compound & space group & system & functional & remark & ²⁷Al Fermi contact coupling A$_{iso}$ [MHz] & b(²⁷Al) = (A$_{∥}$ − A$_{iso}$)/2 [MHz] \\
\hline
wurtzite AlN & P63mc & S on N's site next to a vacancy of N, charge +1, spin 1/2, about C1 symmetry, nucleus: Al with 3 N at 1.87 to 1.89 Å, 3.12 Å from the atom with the most spin & r2SCAN on HSE06 geometries & the isotropic part lacks core polarization & 169 & 13.7 \\